DFT results

* TiTaC2 [R-3m], +3.6% shear strain between [11-20] and [0001]: DFT (LDA) density of electronic states g(E) within roughly 0.2 eV on either side of the Fermi level 0.295 states/eV per atom, mean magnitude of the group velocity on the Fermi surface 6.715 10⁵ m/s
* CaSe6Sn2Sr [#123]: DFT-PBEsol volume per atom 29 A^3/atom
* In4N3Sb [#25]: SevenNet-0 (machine-learned potential) volume per atom 20 A^3/atom
* ordered Ga0.25Al0.75Sb [#9]: DFT-r2SCAN calculated density 4.503 g/cm3, mean nearest-neighbour distance 2.668 Å, lattice parameter a 15.12 Å, b lattice parameter 8.730 Å, c-axis lattice parameter 7.559 Å, β (conventional cell) 109.5 degrees